Calculated properties

Q: What does PBEsol on HSE06 geometries give for Sb_{Zn} in wurtzite zinc oxide (P6_3mc) (charge +2, spin 1/2, about C3v symmetry, nucleus: O with 4 Zn at 1.97 to 2.05 Å, 3.11 Å from the atom with the most spin) (remark: this charge is never the stable one)?
A: The isotropic ¹⁷O hyperfine constant A_iso is -9.13 MHz, the ¹⁷O anisotropic HFCC A_aniso (A∥ = A_iso + 2A_aniso) is -2.92 MHz, the ¹⁷O quadrupole coupling constant is 0.37 MHz and the Voronoi atomic spin population ρ is 0.020 electrons.